Calculated properties

DFT-r2SCAN gives the F_B defect in AlB2-type TiB2 (substitution level 1/16) an a of 3.057 Å, a lattice parameter c of 3.266 Å, an average bond length at the dopant site (3 nearest neighbors) of 1.874 Å and a relative change in volume per atom of 3.715 %. DFT-r2SCAN predicts that Mg4IrCu (space group No. 97) has an a of 6.335 Å and a lattice parameter c of 5.374 Å.